First-principles data

formula & symmetry & theory & remark & DOS near E$_{F}$ (about ±0.2 eV) [states/eV per atom] \\
\hline
SrAl$_{5}$ & F$\bar{4}$3m, cubic & rMS-RPBEl & doubtful & 0.560 \\